Simulation summary

HSE gives NaAgCaSnS₄ in I4̄, tetragonal an electron band mass of 0.37 m_e.
GGA-PBEsol gives PbSi7C8 in F-43m an electron band mass of 0.52 m_e.
SCAN+rVV10 predicts that Pb₂ZnI₆ in P3̄1m, trigonal has an electron band mass of 0.68 m_e.
BEEF-vdW predicts that SrN₃I in P2₁/m, monoclinic has an electron band mass of 1.31 m_e.
SCAN gives Be₂CdS₂Se in Cmc2₁, orthorhombic an electron band mass of 0.51 m_e.
GGA-PBEsol predicts that ZnHfN₂ in I4̄2d, tetragonal has an electron band mass of 0.60 m_e.
PBEsol+D3 predicts that In₄Al₄PAs₇ in R3m, rhombohedral has an electron band mass of 0.06 m_e.
HSE predicts that Al₃BN₂P₂ in P4̄m2, tetragonal has an electron band mass of 0.36 m_e.
GGA-PBEsol gives Gd₃GaO₆ in Cm, monoclinic an electron band mass of 0.47 m_e.
WC predicts that Ga2AlAsSb2 in Imm2 has an electron band mass of 0.04 m_e.
r²SCAN gives ScBi₃S₆ in R3̄, rhombohedral an electron band mass of 0.57 m_e.
mBEEF predicts that Ba₄SbTe₂Cl in I4/mmm, tetragonal (remark: doubtful) has an electron band mass of 0.43 m_e.
TASK predicts that CsBa₂O₆I in R3, rhombohedral has an electron band mass of 1.54 m_e.
OFR2 gives Ca₂Zn₃SSe₄ in R3m, rhombohedral an electron band mass of 0.18 m_e.
SCAN+rVV10 predicts that K₂Ta₂SeS₃ in P3m1, trigonal has an electron band mass of 0.77 m_e.
r²SCAN gives ScNbO₄ in C2/c, monoclinic an electron band mass of 1.55 m_e.
vdW-DF3-opt1 gives Cu₂CdGeS₄ in I4̄2m, tetragonal (remark: doubtful: the gap is so narrow that the bands may be inverted) an electron band mass of 0.06 m_e.
r²SCAN predicts that MgScIrSn in F4̄3m, cubic (remark: doubtful) has an electron band mass of 0.30 m_e.
LDA gives CaSiAs₂ in I4̄2d, tetragonal an electron band mass of 0.44 m_e.
SCAN+rVV10 gives GaB₃PAs₃ in Cm, monoclinic an electron band mass of 0.30 m_e.
r²SCAN gives YAlWO₆ in P312, trigonal an electron band mass of 1.21 m_e.
GGA-PBEsol predicts that KYF4 in P4/mmm has an electron band mass of 0.65 m_e.
TASK predicts that Al₃N₂P in Imm2, orthorhombic has an electron band mass of 0.26 m_e.
GGA-PBEsol gives Cd₆SeS₃Te₂ in C2, monoclinic an electron band mass of 0.06 m_e.
MGGAC gives Ag₂PbZrS₂Se₂ in C2, monoclinic an electron band mass of 0.67 m_e.
r²SCAN gives Na2GeMoN4 in I-4 an electron band mass of 0.68 m_e.
rVV10 predicts that Hg₂SbI₂ in P1̄, triclinic (remark: doubtful) has an electron band mass of 0.33 m_e.
GGA-PBEsol gives HgZnSi2P4 in I-4 (remark: doubtful) an electron band mass of 0.30 m_e.
r²SCAN+D3(BJ) gives Al₄GaN₅ in R3̄m, rhombohedral an electron band mass of 0.44 m_e.
GGA-PBEsol gives BaPbMgO₂Br₂ in Cm, monoclinic an electron band mass of 0.67 m_e.
GAM gives AgAuCaGeTe₄ in I4̄, tetragonal (remark: doubtful: the gap is so narrow that the bands may be inverted) an electron band mass of 0.07 m_e.
GGA-PBEsol predicts that Pb₅S₄Te in P3m1, trigonal (remark: doubtful) has an electron band mass of 0.33 m_e.